Crystal  Space group  Theory  Total magnetic moment per atom [μB/atom]
K1 Ni1 O4 P1  Pna2_1  r2SCAN+U  0.00
Co1 Ga2 Gd1  Cmmm  r2SCAN  0.00
chalcopyrite MgSiAs2  -  r2SCAN+rVV10  0.00
In1 K1 Te2  I4/mcm  r2SCAN+rVV10  0.00
Ag2 I3 Rb1  Cmcm  r2SCAN+rVV10  0.00
TlPbSe2  C2/m  r2SCAN+rVV10  0.00
Si1 Te1  R3m  r2SCAN+rVV10  0.00
BeAl2SiN4  I-42m  r2SCAN  0.00